Computed values

- Ru(0001) with one hcp-bound O atom per four top-layer Ru atoms (2×2 periodicity), O atom (bonded to C and Hf; one of 2 alike) of intact adsorbed Hf(OMe)4, coverage 0.99 × 10¹⁴ cm⁻²: r2SCAN ΔSCF on r2SCAN+rVV10 geometries (remark: its lab check passed, but had no case like this) O 1s binding energy (referenced to the Fermi level, calibrated to one measured line) 531.04 eV
- hydroxylated m-HfO₂(1̄11) with terminal and bridging OH coverages of 2.3 and 2.3 nm⁻², surface O atom (bonded to H and Hf; accepting an H bond from O; level with the surface's top heavy atom; one of 3 alike): r2SCAN ΔSCF on r2SCAN+rVV10 geometries (remark: its lab check passed, but had no case like this) O 1s ionization potential (IP, relative to vacuum, aligned to one experimental line) 535.96 eV, E_B(O 1s) − E_B(substrate O 1s) 0.75 eV, O 1s core-level shift excluding final-state screening, relative to the same line of the substrate -0.38 eV, O 1s XPS shift due to final-state effects, measured from the substrate's own peak 1.13 eV
- hydroxylated α-Al2O3(0001), with 15.3 bridging OH per nm², surface O atom (bonded to 2 Al, and to Mo of the adsorbate; level with the adsorbate-free surface's top heavy atom; one of 3 alike) beside the adsorbed product of the step O-H* + (O)2MoF4* → (O)3MoF3* + HF (earlier: MoF6 binds at O-H and loses F as HF, then the grafted group loses F as HF to another O-H), coverage 0.73 per nm²: r2SCAN ΔSCF on r2SCAN+rVV10 geometries (remark: its lab check passed, but had no case like this; the product may have lower forms) oxygen 1s ionisation energy referred to the adsorbate-free surface's vacuum level after calibration against a single measured line 534.95 eV, E_B(O 1s) − E_B(substrate O 1s) 0.71 eV, O 1s core-level shift excluding final-state screening, relative to the same line of the substrate 1.43 eV, O 1s XPS shift due to final-state effects, measured from the substrate's own peak -0.72 eV
- clean Mo(110) surface, O atom (in CO; bonded to C, and to Mo of the surface) of reacted CO2 (split into O (on Mo) and CO (on Mo)), coverage 0.89 × 10¹⁴ cm⁻²: PBEsol ΔSCF on r2SCAN+rVV10 geometries (remark: other products may be lower) O 1s binding energy (referenced to the Fermi level, calibrated to one measured line) 531.17 eV
- hydroxyl-terminated wurtzite ZnO(0001) with bridging OH at a surface density of 5.6 nm⁻², surface O atom (bonded to H and Zn, and to Hf of the adsorbate; donating an H bond to O; 0.5 Å above the adsorbate-free surface's top heavy atom) beside the adsorbed product of the step O-H* + Hf(NMe2)4 → O-Hf(NMe2)3* + HNMe2, coverage 0.92 × 10¹⁴ cm⁻²: r2SCAN ΔSCF on r2SCAN+rVV10 geometries (remark: its lab check passed, but had no case like this; the slab has an unscreened polarization field; the slab's own field lowers the top's lines by roughly 0.2 eV against the substrate's; the product may have lower forms) oxygen 1s ionisation energy referred to the adsorbate-free surface's vacuum level after calibration against a single measured line 534.33 eV, E_B(O 1s) − E_B(substrate O 1s) 1.05 eV, O 1s core-level shift excluding final-state screening, relative to the same line of the substrate 0.10 eV
- bare C54-TiSi2(001), O atom (bonded to H and C, and to Ti of the surface) of intact adsorbed CF3COOH, coverage 0.64 per nm²: RPBE ΔSCF on r2SCAN+rVV10 geometries (remark: its lab check passed, but had no case like this; the thin slab distorts; the surface is metastable, as it has a lower form) O 1s binding energy (referenced to the Fermi level, calibrated to one measured line) 534.10 eV
- hydroxylated MgO(111), with 13.1 bridging OH per nm², surface O atom (bonded to H and 3 Mg, and to Hf of the adsorbate; 0.2 Å above the adsorbate-free surface's top heavy atom; one of 2 alike) beside the adsorbed product of the step O-H* + Hf(NMe2)4 → O-Hf(NMe2)3* + HNMe2, coverage 1.09 per nm²: HSE06 ΔSCF on r2SCAN+rVV10 geometries (remark: its lab check passed, but had no case like this; the product may have lower forms) oxygen 1s ionisation energy referred to the adsorbate-free surface's vacuum level after calibration against a single measured line 534.30 eV, E_B(O 1s) − E_B(substrate O 1s) 2.21 eV
- OH-terminated α-cristobalite SiO₂(101) bearing 4.9 single Si–OH groups per square nanometer, surface O atom (bonded to H and Si, and to Al of the adsorbate; 0.1 Å below the adsorbate-free surface's top heavy atom) beside the adsorbed product of the step O-AlMe2* + NH3 → O-AlMe(NH2)* + CH4 (earlier: AlMe3 monomer binds at O-H and loses Me as CH4), coverage 0.61 × 10¹⁴ cm⁻²: PBEsol ΔSCF on r2SCAN+rVV10 geometries (remark: its lab check passed, but had no case like this; the product may have lower forms) oxygen 1s ionisation energy referred to the adsorbate-free surface's vacuum level after calibration against a single measured line 539.97 eV, E_B(O 1s) − E_B(substrate O 1s) 2.03 eV